With r2SCAN+rVV10 with HSE06 band edges, we obtain for Fm-3m YP(100) on Fm-3m MgO(100) (remark: this method failed a lab check: a barrier's change between two metals on one substrate) an n-SBH of 3.72 eV and a p-SBH of 2.97 eV.
Calculations on rhombohedral LiCoO₂ (0001) covered by hexagonal Pd₂Si (112̄1) with r2SCAN+rVV10 with HSE06 band edges (remark: this method failed a lab check: a barrier's change between two metals on one substrate) yield an n-SBH of 2.49 eV and a p-SBH of 1.76 eV.
Calculations on hexagonal AlN (112̄0) covered by tetragonal Ti₅Te₄ (110) with r2SCAN+rVV10 with HSE06 band edges (remark: this method failed a lab check: a barrier's change between two metals on one substrate) yield an n-SBH of 2.50 eV and a p-SBH of 3.15 eV.
Calculations on monoclinic HfO₂ (101̄) covered by cubic Mo (110) with r2SCAN+rVV10 with HSE06 band edges (remark: this method failed a lab check: a barrier's change between two metals on one substrate) yield an n-SBH of 1.78 eV and a p-SBH of 3.89 eV.
Calculations on Ir2Si on Si(001) with r2SCAN with HSE06 band edges yield an n-SBH of 0.742 eV and a p-SBH of 0.377 eV.
With r2SCAN with HSE06 band edges, we obtain for In on Si(111) an n-SBH of 0.734 eV and a p-SBH of 0.385 eV. Experimentally, In on Si has a Schottky barrier for electrons of 0.66 eV (n-type Si, electrochemically deposited polycrystalline metal, I-V).
With r2SCAN+rVV10 with HSE06 band edges, we obtain for cubic NbFeSb (110) covered by orthorhombic Pd₃Te₂ (010) (remark: this method failed a lab check: a barrier's change between two metals on one substrate) an n-SBH of 0.457 eV and a p-SBH of 0.799 eV.
With r2SCAN with HSE06 band edges, we obtain for In₂AsP (110) contacted by Sb (remark: this method failed a lab check: a barrier's change between two contacts on one III–V crystal; this method failed a lab check: a barrier's change between two nitrides or other such compounds on Si or Ge) an n-SBH of 0.0665 eV and a p-SBH of 0.684 eV.
Calculations on 4H SiC (0001)A covered by hexagonal Tm (0001) with r2SCAN+rVV10 with HSE06 band edges (remark: this method failed a lab check: a barrier's change between two metals on one substrate; 4f levels left out) yield an n-SBH of 1.66 eV and a p-SBH of 1.49 eV.
Calculations on cubic LiCl (100) covered by cubic TmTl (110) with r2SCAN+rVV10 with HSE06 band edges (remark: this method failed a lab check: a barrier's change between two metals on one substrate; 4f levels left out) yield an n-SBH of 2.43 eV and a p-SBH of 5.46 eV.
With r2SCAN with HSE06 band edges, we obtain for GaP (001) contacted by Yb₃Si₅ (remark: this method failed a lab check: a barrier's change between two contacts on one III–V crystal; this method failed a lab check: a barrier's change between two nitrides or other such compounds on Si or Ge) an n-SBH of 0.823 eV and a p-SBH of 1.41 eV.
With r2SCAN+rVV10 with HSE06 band edges, we obtain for cubic MgO (100) covered by orthorhombic YSi (001) (remark: this method failed a lab check: a barrier's change between two metals on one substrate) an n-SBH of 2.45 eV and a p-SBH of 4.24 eV.
With r2SCAN+rVV10 with HSE06 band edges, we obtain for Fe(110) on ZrSiO4(100) (zircon structure) an n-SBH of 1.93 eV.
With r2SCAN+rVV10 with HSE06 band edges, we obtain for cubic ZnS (111)A covered by trigonal NiTe₂ (0001) (remark: this method failed a lab check: a barrier's change between two metals on one substrate) an n-SBH of 2.50 eV and a p-SBH of 0.903 eV.
With r2SCAN+rVV10 with HSE06 band edges, we obtain for P42/mnm IrO2(101) on P42/mnm GeO2(101), fit 2 (remark: this method failed a lab check: a barrier's change between two metals on one substrate) an n-SBH of 1.34 eV and a p-SBH of 2.41 eV.
With r2SCAN+rVV10 with HSE06 band edges, we obtain for Fm-3m Au(100) on P-4m2 InGaP2(001) [zincblende (100)], fit 4 (remark: this method failed a lab check: a barrier's change between two metals on one substrate) an n-SBH of 1.12 eV and a p-SBH of 0.659 eV.
Calculations on CdSe (0001) contacted by Pd with r2SCAN with HSE06 band edges (remark: this method failed a lab check: a barrier's change between two contacts on one III–V crystal; this method failed a lab check: a barrier's change between two nitrides or other such compounds on Si or Ge) yield an n-SBH of 0.0821 eV and a p-SBH of 1.33 eV. When Pd on CdSe is measured, the Schottky barrier for electrons is 0.42 eV (n-type).
With r2SCAN with HSE06 band edges, we obtain for InAs (001) contacted by TiSi₂ (remark: this method failed a lab check: a barrier's change between two contacts on one III–V crystal; this method failed a lab check: a barrier's change between two nitrides or other such compounds on Si or Ge) an n-SBH of -0.467 eV and a p-SBH of 0.717 eV.
Calculations on cubic InP (100) covered by tetragonal TiAl₃ (001) with r2SCAN+rVV10 with HSE06 band edges (remark: this method failed a lab check: a barrier's change between two metals on one substrate) yield an n-SBH of 0.733 eV and a p-SBH of 0.649 eV.
With r2SCAN+rVV10 with HSE06 band edges, we obtain for rhombohedral GaF₃ (112̄0) covered by cubic ZrN (100) (remark: this method failed a lab check: a barrier's change between two metals on one substrate) an n-SBH of 0.284 eV and a p-SBH of 7.48 eV.
Calculations on tetragonal BaHI (001) covered by hexagonal MoP (101̄0) with r2SCAN+rVV10 with HSE06 band edges (remark: this method failed a lab check: a barrier's change between two metals on one substrate) yield an n-SBH of 2.53 eV and a p-SBH of 0.966 eV.
With r2SCAN with hybrid band edges, we obtain for amorphous Si0.5Y0.5O1.07N0.46 on 4H-SiC (remark: a learned potential made the glass; this method failed a lab check: barrier for electrons) a conduction band offset ΔE_c (positive if lower in 4H-SiC) of 1.51 eV.
Calculations on cubic C (100) covered by tetragonal Ba₂Nb₅O₉ (001) with r2SCAN+rVV10 with HSE06 band edges (remark: this method failed a lab check: a barrier's change between two metals on one substrate) yield an n-SBH of 4.25 eV and a p-SBH of 1.06 eV.
With r2SCAN+rVV10 with HSE06 band edges, we obtain for cubic CaO (100) covered by tetragonal YSi₂ (103), coincidence cell 2 (remark: this method failed a lab check: a barrier's change between two metals on one substrate) an n-SBH of 1.94 eV and a p-SBH of 3.37 eV.
With r2SCAN+rVV10 with HSE06 band edges, we obtain for monoclinic HfO₂ (101̄) covered by hexagonal Ru (0001), coincidence cell 2 (remark: this method failed a lab check: a barrier's change between two metals on one substrate) an n-SBH of 2.44 eV and a p-SBH of 3.23 eV.
Calculations on P42/mnm IrO2(100) on P42/nmc ZrO2(100) with r2SCAN+rVV10 with HSE06 band edges (remark: this method failed a lab check: a barrier's change between two metals on one substrate) yield an n-SBH of 2.72 eV and a p-SBH of 2.97 eV.
With r2SCAN+rVV10 with HSE06 band edges, we obtain for Fm-3m Pt(100) on Fm-3m LiCl(100) (remark: this method failed a lab check: a barrier's change between two metals on one substrate) an n-SBH of 4.43 eV and a p-SBH of 3.46 eV.
With r2SCAN with HSE06 band edges, we obtain for InAs (001) contacted by Eu (remark: this method failed a lab check: a barrier's change between two contacts on one III–V crystal; this method failed a lab check: a barrier's change between two nitrides or other such compounds on Si or Ge) an n-SBH of -0.780 eV and a p-SBH of 1.03 eV.
Calculations on cubic ZnTe (110) covered by monoclinic MoO₂ (101̄) with r2SCAN+rVV10 with HSE06 band edges (remark: this method failed a lab check: a barrier's change between two metals on one substrate) yield an n-SBH of 1.63 eV and a p-SBH of 0.401 eV.
With r2SCAN with HSE06 band edges, we obtain for Ta2Si on Si(001) an n-SBH of 0.319 eV and a p-SBH of 0.800 eV.
With r2SCAN with HSE06 band edges, we obtain for SiGe (001) contacted by ErSi (remark: 4f levels left out) an n-SBH of 0.589 eV and a p-SBH of 0.445 eV.
Calculations on Ge (110) contacted by PdCoO₂ with r2SCAN with HSE06 band edges (remark: this method failed a lab check: a barrier's change between two nitrides or other such compounds on Si or Ge) yield an n-SBH of 0.394 eV and a p-SBH of 0.259 eV.